crystal	space group	case	theory	result
ordered SnTe0.25S1.75	P3m1, no. 156	+3% biaxial strain in the (0001) plane, other dimensions held	DFT-LDA	me* 0.38 m_e
C4H6I2N2Zn	Cmcm	at 2 GPa	HSE06+D3(BJ)	computed energy band gap 4.9 eV